Computed values

Be12 Mo1 (space group I4/mmm, No. 139), (210) slab / r²SCAN / surface energy 2.6 J/m2
Al2 Cr3 Cu1 S8 (space group R3m, No. 160) / r²SCAN / density 3.59 g/cm³ / energy above competing phases -4 meV/atom / cohesive energy 4.33 eV/atom
K3 N5 W2 (space group I4_1, No. 80) / r²SCAN / computed least direct gap 2.59 eV
La12Y11BiO24(O2)12 (space group Cm), (010) surface / r²SCAN / surface energy 1.1 J/m2
Si28C3N (space group I-43m) / B3LYP / volume 18 Å³/atom
VO (space group Pmmn), (010) surface / the study of adsorption in HSE06 (starting from r²SCAN's structures) / adsorption energy of H2O by HSE06 -0.54 eV / adsorption energy of NH3 by HSE06 -0.63 eV / adsorption energy of H2O less that of NH3 by HSE06 0.10 eV
tetrarooseveltite (BiAsO4) / an optimally tuned hybrid (PBE-based) / tuned share of exact exchange at short range 24.8 % / spread of the Wannier function that it's tuned on 0.96 Å²
Au1 K3 Te1 (space group Pnma, No. 62) / r²SCAN / formation energy -0.7 eV/atom